First-principles data

| compound | space group | theory | lowest zone-center optical phonon frequency (negative if imaginary) [1/cm] |
|---|---|---|---|
| cubic RbTaF₃ | Pm-3m, no. 221 | r2SCAN | 75.79 |